{"formula": "Sr6GaN5", "sg": "P63/mcm", "xc": "hybrid DFT (HSE06)", "calculated band gap [eV]": 1.2}